L11 CuNi [R-3m], (11-20)-oriented surface, thickness t = 5.0 Å by GGA-PBE (remark: doubtful: it includes the strain energy of another functional's geometry) -> E$_{surf}$ 2.00 J/m2
indium(I) chloride [Cmcm], (001)-oriented surface, thickness t = 11.3 Å by GGA-PBEsol (remark: doubtful: it includes the strain energy of another functional's geometry) -> E$_{surf}$ 0.16 J/m2